First-principles data

Formula	Space group	System	Theory	Theoretical Eg^dir [eV]
rock-salt LaSb	Fm-3m	(110) surface, 4.6 Å film	PBE	0.830